Calculated properties

We ran rev-vdW-DF2 on Mo-site Re paired with a neighbouring Se vacancy in free-standing ML 2H-MoSe<sub>2</sub> (remark: such values missed their lab check) and found that its trap level E<sub>t</sub> − E<sub>v</sub> (0/+) is 0.37 eV, its trap depth E<sub>c</sub> − E<sub>t</sub> (0/+) is 1.12 eV, its ε(+1/0) vs. vacuum is -5.16 eV, its trap level E<sub>t</sub> − E<sub>v</sub> (−/0) is 1.40 eV, its trap depth E<sub>c</sub> − E<sub>t</sub> (−/0) is 0.09 eV and its ε(0/-1) vs. vacuum is -4.13 eV.